Computed values

## Ru3RhAl4 (110) (space group P4/mmm), slab thickness = 4.2 Å
r2SCAN+SOC results
work function φ: 4.76 eV

## BaNb7O9 (space group P4/mmm), Na_Nb center (site 1 of 3), sublattice concentration 1/14
DFT-PBEsol results
DOS within ~0.4 eV of E_F: 0.234 states/eV per atom

## Ba8La (space group I4/mmm), V_Ba (q = 0) center (next to 11 Ba and 1 La), lanthanum-rich, 27 atoms/cell
r2SCAN+SOC results
remark: doubtful: it includes the strain energy of another functional's geometry
E_form: 1.24 eV

## CdSn3Se4 (space group P4/mmm), Ge substituting for Sn (site 2 of 2), 1 in 12
PET-MAD-S 1.6 (machine-learned potential) results
remark: doubtful: the cells may differ in a second way, such as a distortion that only some of them made, so their differences needn't come from the stated change
substitutional energy: 0.40 eV

## Sr2PdCuAs2 (space group P-6m2), Ca_Sr center, sublattice concentration 1/8
HISS results
remark: doubtful
DOS within ~0.4 eV of E_F: 0.181 states/eV per atom

## Zr5Sb3Se (space group P63/mcm), P_Se center, sublattice concentration 1/4
PET-OMAD-S (machine-learned potential) results
substitutional energy: -0.53 eV

## NaBa2Ta3O9 (space group P-3m1), V_O (q = 0) center (5-fold site), supercell of 30 atoms
DFT-r2SCAN results
DOS within ~0.4 eV of E_F: 0.255 states/eV per atom

## Cs2TiF6 (space group Fm-3m), vanadium-for-titanium substitution, sublattice concentration 1/4
DFT-PBEsol results
remark: doubtful: the run may have ended in a false, metastable or unconverged electronic or spin state
substitutional energy: 2.99 eV

## MnRhNiGa (space group F-43m), (110) surface, 8.3 Å film
DFT-HSE06 results
theoretical band gap: 0.00 eV

## Hf6PtSe2 (10-10) (space group P-62m), slab thickness = 6.4 Å
r2SCAN+SOC results
remark: doubtful: it includes the strain energy of another functional's geometry
surface energy σ: 1.27 J m-2

## Pd5CuIn2 (space group Pbam), Ag_Cu center, sublattice concentration 1/4
DFT (LDA) results
DOS within ~0.4 eV of E_F: 0.423 states/eV per atom

## CoCuIn3 (space group P3m1)
DFT-r2SCAN results
formation enthalpy: 0.00 eV per atom

## HfZr3Al2C2 (space group P3m1), F_C center (next to 6 Zr), sublattice concentration 1/8
r2SCAN+SOC results
substitutional energy: -1.44 eV

## Be3CuSe2Te2 (space group C2)
PET-MAD-S 1.6 (machine-learned potential) results
transverse sound velocity v_t of the polycrystalline aggregate: 2.449 km/s
elastic Debye temperature θ_D: 297.0 K

## Co2P2O7 (110) (space group C2/m), slab thickness = 15.0 Å
HSE12 results
maximum site-projected spin moment: 2.753 μ_B

## ZrIr2In (space group P4/mmm)
DFT-HSE06 results
DOS within ~0.4 eV of E_F: 0.268 states/eV per atom